DFT results

| Formula | Space group | System | Method | Result |
|---|---|---|---|---|
| NiGeO3 | R-3 | - | r2SCAN+U+rVV10 | computed direct band gap 3.81 eV |
| La$_3$Ni$_3$Zn | Cmcm, no. 63 | - | r²SCAN | magnetic moment 0.00 μB/atom |
| chalcopyrite CuBSe$_2$ | I$\bar{4}$2d, no. 122 | Pb atom occupying a Se lattice site ($\mathrm{Pb_{Se}}$) | the study of a defect (r2SCAN, against HSE06's band edges) | E$_f$(defect) at E$_F$ = (E$_V$ + E$_C$)/2 for the most favorable chemical potentials 3.91 eV |
| cubic BSb | - | - | r²SCAN | volume 18.1 A^3/atom |
| (112)-oriented CeNi$_2$Si$_2$ surface | I4/mmm, no. 139 | - | r²SCAN | work function Φ 3.95 eV |
| Nb3W | Fm-3m | (111) surface | r²SCAN | work function Φ 3.83 eV |
| SnNb2O6 | C2/c | - | a search for hops corrected in HSE06 (with a learned potential, which alone relaxed some or all structures) | V_O hopping barrier E$_{mig}$ for the easiest percolating pathway at the HSE06 level 0.80 eV |
| (101)-oriented YGa$_{31}$O$_{48}$ surface | P1, no. 1 | - | r²SCAN | surface formation energy 1.31 J m-2 |
| NaMnAsO$_4$ | Pnma, no. 62 | - | HSE | computed energy gap 3.49 eV |
| KNa2GdI6 | C2 | - | HSE | computed energy gap 4.14 eV |
| KNa$_2$Au$_3$Bi$_2$ | R$\bar{3}$m, no. 166 | no spin | r2SCAN+rVV10 | formation energy from the elements -0.36 eV/atom |
| Sr$_2$IrZn | Amm2, no. 38 | - | r2SCAN+rVV10 | shear modulus G 22 GPa; modulus of elasticity in tension 57 GPa |
| 4H-ZnS | - | H interstitial defect ($\mathrm{H_{i}}$) | the study of a defect in DD-RSH-CAM (with r2SCAN's lattice and size correction) | E$_A$ − E$_{VBM}$ of the defect (DD-RSH-CAM) 2.75 eV; deepest defect level from the nearest band edge (DD-RSH-CAM) 1.38 eV; interstitial H donor level below the CBM (DD-RSH-CAM) 1.38 eV; formation energy of interstitial H⁺ with the Fermi level at the valence band maximum (DD-RSH-CAM, H$_2$ gas reference) -0.07 eV |
| KHCO$_3$ | P2$_1$/c, no. 14 | - | r2SCAN+rVV10 | magnetic moment 0.00 μB/atom |
| Ca2Ti3O8 | C2/m | - | r²SCAN | mass density 3.66 g cm⁻³; energy above the lowest-energy combination of other phases 9 meV atom⁻¹; atomization energy per atom 6.56 eV/atom |
| Hf6Co7Al16 | Fm-3m | (311) surface | r²SCAN | surface formation energy 2.19 J m-2 |